amorphous InGaZnO4 of low density (5.24 g/cm³), Ga atom (bonded to 4 O; 3.85 Å from the defect) at an O vacancy holding one H (charge +1; as H on metal; the missing O was bonded to 1 In, 1 Ga and 1 Zn; nearest metals In at 2.1 Å, Zn at 2.4 Å, Ga at 3.3 Å, In at 3.5 Å and Zn at 3.7 Å); r²SCAN (remark: such values missed their lab check; a learned potential made the glass; includes a lasting rearrangement of the glass); C_Q(⁷¹Ga) -17.4 MHz; asymmetry parameter η of the electric field gradient tensor 0.79
amorphous In-Ga-Zn oxide (In:Ga:Zn = 4:2:3), Ga atom (bonded to 4 O at 1.82 to 1.90 Å) (the higher in coupling of 2 such), defect-free, quenched sample 5; r2SCAN with semicore states (remark: such values missed their lab check; a learned potential made the glass); C_Q(⁷¹Ga) 17.1 MHz
amorphous In-Ga-Zn oxide (In:Ga:Zn = 2:2:1), Ga atom (bonded to 4 O; 3.25 Å from the defect) at interstitial H (charge -1; as a hydroxyl; nearest metals Ga at 2.3 Å, In at 2.4 Å, In at 2.4 Å, Zn at 2.5 Å and Ga at 2.5 Å); r²SCAN (remark: such values missed their lab check; a learned potential made the glass; it may ionize in a larger cell; metals trap two of the electrons, and in HSE06 such forms are almost never as stable as charge +1); C_Q(⁷¹Ga) -7.9 MHz; asymmetry parameter η of the electric field gradient tensor 0.49
a-In-Ga-O (cation ratio In:Ga = 1:1), Ga atom (neighbours O at 1.79, 1.83, 1.92, 1.99 and 2.12 Å; nearest metal Ga at 2.88 Å; 2.44 Å from the defect) at interstitial H (charge +1; as a hydroxyl; nearest metals Ga at 2.4 Å, In at 2.6 Å, Ga at 2.9 Å, In at 3.0 Å and In at 3.2 Å); HSE06 on r2SCAN geometries (remark: such values missed their lab check; a learned potential made the glass); C_Q(⁷¹Ga) -30.9 MHz; asymmetry parameter η of the electric field gradient tensor 0.18
Ga<sub>2</sub>O<sub>3</sub> in the amorphous phase, Ga atom (bonded to 4 O; 3.80 Å from the defect) at interstitial H (charge -1; as H on metal; nearest metals Ga at 1.7 Å, Ga at 1.8 Å, Ga at 2.6 Å, Ga at 3.2 Å and Ga at 3.4 Å); HSE06 on r2SCAN geometries (remark: such values missed their lab check; a learned potential made the glass; usually not the lowest form at this charge); C_Q(⁷¹Ga) -20.9 MHz
a-Ga-Zn-O (cation ratio Ga:Zn = 1:1), Ga atom (bonded to 3 O and 1 H; to 4 O without the defect; 1.64 Å from the defect) at an O vacancy holding two H (charge +2; as one H on metal and a hydroxyl; the missing O was bonded to 2 Ga and 1 Zn; nearest metals Ga at 1.7 Å, Ga at 2.1 Å, Zn at 2.2 Å, Zn at 3.3 Å and Zn at 3.5 Å); HSE06 on r2SCAN geometries (remark: such values missed their lab check; a learned potential made the glass); C_Q(⁷¹Ga) 19.0 MHz
a-In-Ga-O (cation ratio In:Ga = 1:5), Ga atom (bonded to 4 O; 3.22 Å from the defect) at interstitial H (charge -1; as H on metal; nearest metals Ga at 1.7 Å, In at 2.0 Å, Ga at 3.1 Å, Ga at 3.2 Å and Ga at 3.2 Å); r²SCAN (remark: such values missed their lab check; a learned potential made the glass; usually not the lowest form at this charge; includes a lasting rearrangement of the glass); C_Q(⁷¹Ga) 14.8 MHz; asymmetry parameter η of the electric field gradient tensor 0.84
amorphous phase of In-Ga-Zn-O with 1:3:2 cation stoichiometry, Ga atom (bonded to 4 O; 3.66 Å from the defect) at an O vacancy (charge +2; the missing O was bonded to 1 In, 1 Ga and 2 Zn; nearest metals In at 2.4 Å, Zn at 2.5 Å, Zn at 2.8 Å, Ga at 3.0 Å and Ga at 3.3 Å); LAK on r2SCAN geometries (remark: such values missed their lab check; a learned potential made the glass); C_Q(⁷¹Ga) 18.6 MHz
amorphous Ga-Zn oxide (Ga:Zn = 2:1), Ga atom (bonded to 4 O; 2.77 Å from the defect) at an O vacancy holding one H (charge +1; as H on metal; the missing O was bonded to 2 Ga and 1 Zn; nearest metals Ga at 1.8 Å, Zn at 2.2 Å, Ga at 2.8 Å, Ga at 3.1 Å and Ga at 3.3 Å); HSE06 on r2SCAN geometries (remark: such values missed their lab check; a learned potential made the glass); C_Q(⁷¹Ga) 28.2 MHz
amorphous phase of In-Ga-Zn-O with 1:4:1 cation stoichiometry, Ga atom (bonded to 5 O; 3.64 Å from the defect) at an O vacancy holding one H (charge -1; as H on metal; the missing O was bonded to 3 Ga; nearest metals Ga at 1.8 Å, Ga at 2.2 Å, Ga at 2.4 Å, Ga at 2.8 Å and Zn at 3.2 Å); HSE06 on r2SCAN geometries (remark: such values missed their lab check; a learned potential made the glass; it may ionize in a larger cell; metals trap two of the electrons, and in HSE06 such forms are almost never as stable as charge +1); C_Q(⁷¹Ga) 7.3 MHz
amorphous phase of In-Ga-Zn-O with 1:1:4 cation stoichiometry, Ga atom (bonded to 4 O; 3.41 Å from the defect) at interstitial H (charge -1; as a hydroxyl; nearest metals Ga at 2.5 Å, Zn at 2.7 Å, In at 2.8 Å, Ga at 3.4 Å and Zn at 3.6 Å); HSE06 on r2SCAN geometries (remark: such values missed their lab check; a learned potential made the glass; metals trap two of the electrons, and in HSE06 such forms are almost never as stable as charge +1; includes a lasting rearrangement of the glass); C_Q(⁷¹Ga) 16.8 MHz
amorphous In-Ga-Zn oxide (In:Ga:Zn = 2:1:1), Ga atom (bonded to 4 O; to 5 O without the defect; 2.18 Å from the defect) at an O vacancy (charge +2; the missing O was bonded to 1 In, 2 Ga and 1 Zn; nearest metals Ga at 2.1 Å, Ga at 2.2 Å, In at 2.7 Å, Ga at 3.0 Å and Zn at 3.1 Å); HSE06 on r2SCAN geometries (remark: such values missed their lab check; a learned potential made the glass; includes a lasting rearrangement of the glass); C_Q(⁷¹Ga) 34.2 MHz
amorphous phase of In-Ga-Zn-O with 1:2:1 cation stoichiometry, Ga atom (bonded to 4 O at 1.81 to 1.92 Å) (the 3rd highest in coupling of 3 such), defect-free, quenched sample 2; LAK on r2SCAN geometries (remark: such values missed their lab check; a learned potential made the glass; the sign means little, as η is near 1); C_Q(⁷¹Ga) -21.7 MHz
a-Ga-Zn-O (cation ratio Ga:Zn = 5:1), Ga atom (bonded to 4 O; 3.85 Å from the defect) (the lower in coupling of 2 such) at interstitial H (charge +1; as a hydroxyl; nearest metals Ga at 2.5 Å, Ga at 2.5 Å, Zn at 2.6 Å, Zn at 2.9 Å and Ga at 3.1 Å); HSE06 on r2SCAN geometries (remark: such values missed their lab check; a learned potential made the glass); C_Q(⁷¹Ga) -26.3 MHz
a-In-Ga-O (cation ratio In:Ga = 1:2), Ga atom (bonded to 6 O at 1.86 to 2.20 Å), defect-free, quenched sample 1; HSE06 on r2SCAN geometries (remark: such values missed their lab check; a learned potential made the glass); C_Q(⁷¹Ga) 29.8 MHz
amorphous phase of In-Ga-Zn-O with 3:2:1 cation stoichiometry, Ga atom (bonded to 4 O; 3.39 Å from the defect) at an O vacancy (charge 0; the missing O was bonded to 2 In and 1 Zn; nearest metals In at 1.6 Å, In at 2.3 Å, Ga at 2.8 Å, Zn at 2.9 Å and Ga at 3.4 Å); r²SCAN (remark: such values missed their lab check; a learned potential made the glass); C_Q(⁷¹Ga) 8.8 MHz; asymmetry parameter η of the electric field gradient tensor 0.48